DFT results

## triclinic C$_{22}$H$_{16}$Cl$_4$CuS$_{18}$ (P-1)
r²SCAN+rVV10 results
site-resolved magnetic moment (Cu): 0.55 μ_B